Simulation summary

compound; space group; case; theory; remark; electron band mass [m_e]
Pb5S4Se; I4/m; -; SCAN+rVV10; -; 0.16
ZrPt2S6; C2/m; -; vdW-DF3-opt2; -; 0.89
TaCl3Br; C2/m; -; DFT (LDA); doubtful: it relaxed to a cell whose proportions differ from the given one's by over 8%; 1.23
W2SeTe3; P2/m; sheet, 2 layers; hybrid DFT (HSE06); -; 0.47
K2PbMo2O8; R-3m; -; vdW-DF; doubtful; 1.43
InGa2B2P5; R3m; -; r2SCAN+D3(BJ)-ATM; doubtful; 0.32
PbVAsO6; P312; -; HISS+SOC; doubtful; 1.30
Ca3Nb2O8; C2/m; -; SCAN; -; 0.65
Ca4H3F5; Pm; -; DFT (r2SCAN); -; 1.39
BeHgPb2S4; P-42m; -; DFT (r2SCAN); -; 0.44
Na5AuBr3Cl; Cm; -; DFT-PBEsol; doubtful; 0.64
Te2As2S; R-3m; sheet, 1 layer; HSE12s; -; 0.10
RaS2; C2/c; -; DFT (r2SCAN); doubtful; 0.45
ordered LaSe0.75S1.25; P1; -; vdW-DF-cx; doubtful: the gap is so narrow that the bands may be inverted; 0.42
ordered BeSiAs0.5P1.5; C2; -; GAM; -; 0.40
ZrTi3Pd4In2Sb2; C2; -; HSE12; doubtful; 0.82
SrBiSe2F; P4/nmm; nanosheet, 2 layers; rVV10; -; 0.11
ordered W0.5Mo0.5S2; Pc; nanosheet, 1 layer; GLLB-SC; -; 0.39
SnGeO3; P21/c; nanosheet, 1 layer; vdW-DF3-opt2; -; 0.69
Cd4Sn2SeS7; Pm; -; DFT (r2SCAN); -; 0.24
Al7BSb8; Imm2; -; DFT (r2SCAN); -; 0.18
CdHg2SeTe2; C2; -; hybrid DFT (HSE06); -; 0.30
ZnIn4P4S; R3m; -; PBEsol+U; -; 0.06
ordered MoS1.25Se0.5Te0.25; Pm; nanosheet, 1 layer; r2SCAN+D3(BJ)-ATM+SOC; -; 0.48